Calculated properties

CoMn6NiP8 (space group #8) | DFT-PBEsol | average distance from Ni to its 6 nearest neighbors 2.303 Å | average distance from Co to its 6 nearest neighbors 2.277 Å